Calculated properties

Q: What does DFT-PBEsol give for trigonal Sc3RuRh2 (space group P-3m1)?
A: The DOS within ~0.4 eV of EF is 0.378 states/eV per atom, the ΔE_mix vs. Pm-3m ScRh and Pm-3m ScRu is -33.42 meV/atom, the Hill-averaged shear modulus GH is 69.63 GPa, the modulus of elasticity (Hill average) is 181.9 GPa, the maximum zone-centre phonon frequency ω_max of the modelled cell is 260.5 cm-1 and the polycrystalline Poisson's ratio ν (Hill average) is 0.306.

Q: What does GFN1-xTB (tight binding) give for trigonal Nb2Mo2SSe7 (space group P3m1) (remark: doubtful: it relaxed to a cell whose proportions differ from the given one's by over 8%)?
A: The DOS within ~0.4 eV of EF is 0.574 states/eV per atom.

Q: What does DFT-PBEsol give for orthorhombic AlSn3Cu2 (space group Fmm2)?
A: The DOS within ~0.4 eV of EF is 0.377 states/eV per atom, the maximum zone-centre phonon frequency ω_max of the modelled cell is 184.4 cm-1 and the ΔE_mix vs. I4/mcm Al2Cu and I4/mcm Sn2Cu is 54.33 meV/atom.

Task: estimate the DFT-HSE06 result for rhombohedral HfTiNi3W (space group R3m).
Answer: DOS within ~0.4 eV of EF 0.704 states/eV per atom, Hill-averaged shear modulus GH 67.25 GPa, modulus of elasticity (Hill average) 181.2 GPa, maximum zone-centre phonon frequency ω_max of the modelled cell 333.9 cm-1, ΔE_mix vs. F-43m HfTiNi4 and F-43m HfTiW4 146.3 meV/atom and polycrystalline Poisson's ratio ν (Hill average) 0.347

Q: What does DFT-PBEsol give for paramontroseite vanadium dioxide?
A: The DOS within ~0.4 eV of EF is 0.512 states/eV per atom, the spin polarization P close to the Fermi level is 85.89 % and the maximum local spin moment is 0.840 Bohr magnetons.

Q: What does DFT-HSE06 give for MoSn3S7Se (space group P3m1)?
A: The DOS within ~0.4 eV of EF is 0.154 states/eV per atom.

Q: What does DFT (LDA) give for Pb3Si11 (space group I-4m2)?
A: The DOS within ~0.4 eV of EF is 0.117 states/eV per atom.

In experiments on VFe (Pm-3m), the ordered moment is 0.9 μB (for Fe, ordered alloy, sublattice average, slight atomic disorder, neutron diffraction).
Task: estimate the DFT-r2SCAN result for CsCl-type VFe (remark: doubtful).
Answer: DOS within ~0.4 eV of EF 0.931 states/eV per atom, spin polarization P close to the Fermi level 23.80 %, maximum zone-centre phonon frequency ω_max of the modelled cell 303.3 cm-1 and maximum local spin moment 2.465 Bohr magnetons